formula & system & functional & remark & result \\
\hline
gaseous Co(CO)2(NO)(py) & name: dicarbonyl(nitrosyl)(pyridine)cobalt & B2GP-PLYP-D3(BJ)//ωB97X-D3(BJ) & not checked against measurements & adiabatic ionization energy 7.27 eV; vertical electron affinity -0.07 eV; adiabatic electron affinity (the anion is in loosely held pieces) 0.80 eV; anion vertical detachment energy (the anion is in loosely held pieces) 2.14 eV \\
gaseous Ge(MeCp) & name: (methylcyclopentadienyl)germanium & ωB97M-V//ωB97X-D3(BJ) & not checked against measurements & adiabatic ionization energy 4.82 eV \\
gaseous PMe2(tBu) & name: (tert-butyl)dimethylphosphine & PBE0-D3(BJ)//ωB97X-D3(BJ) & not checked against measurements & adiabatic ionization energy 7.30 eV \\
gaseous GeCl2(NMe2) & name: dichloro(dimethylamido)germanium & CCSD(T)//ωB97X-D3(BJ) & not checked against measurements; the ion is at best metastable & adiabatic ionization energy 7.27 eV \\
gaseous In(Me-amd)2 & name: bis(N,N'-dimethylacetamidinato)indium & ωB97M-V//ωB97X-D3(BJ) & not checked against measurements & adiabatic ionization energy 4.79 eV \\
gaseous Mo(NtBu)Cl & name: (tert-butylimido)chloromolybdenum & CCSD(T)//ωB97X-D3(BJ) & not checked against measurements & adiabatic ionization energy 7.41 eV; vertical electron affinity 1.21 eV; adiabatic electron affinity 1.34 eV; anion vertical detachment energy 1.33 eV \\